## gaseous SeS, name: selenium monosulfide
binary-encounter-Bethe (BEB) theory on Hartree-Fock orbitals with an ωB97M-V threshold results
remark: not checked against measurements
total ionization cross section at an incident electron energy of 70 eV: 7.74 Å²
total ionization cross section at an incident electron energy of 100 eV: 7.13 Å²
total ionization cross section at an incident electron energy of 200 eV: 5.23 Å²
total ionization cross section at an incident electron energy of 500 eV: 2.89 Å²
total ionization cross section at an incident electron energy of 1000 eV: 1.70 Å²

## reaction Si2Cl6* → 2 SiCl3* on Si-terminated NbSi2(10-12) precovered with 3.9 CH3O per nm², in-plane cell area 1.53 nm²
rev-vdW-DF2 results
remark: this method missed its lab check on clean surfaces' barriers; the surface itself rearranges; the layer rearranges into a higher form than its reference, and a lower one may exist; only an estimate, as no saddle converged
transition-state energy relative to the gas-phase reactant: 0.04 eV

## low-density a-InGaZnO₄ (ρ = 4.75 g/cm³), O atom (bonded to 1 In and 2 Zn; 1.84 Å from the defect) at interstitial H (charge +1; as a hydroxyl; nearest metals Zn at 2.5 Å, Ga at 2.6 Å, Zn at 2.6 Å, In at 2.6 Å and In at 2.8 Å)
LAK on r2SCAN geometries results
remark: such values missed their lab check; a learned potential made the glass
¹⁷O NMR quadrupolar coupling parameter C_Q: 3.07 MHz

## an isolated pair of neutral He and Cu atoms, lowest electronic state found
scalar-relativistic r2SCAN results
HOMO level at 2 Å separation: -4.82 eV
HOMO level at 2.2 Å separation: -4.86 eV
HOMO level at 2.4 Å separation: -4.84 eV
HOMO level at 2.6 Å separation: -4.85 eV
HOMO level at 2.8 Å separation: -4.87 eV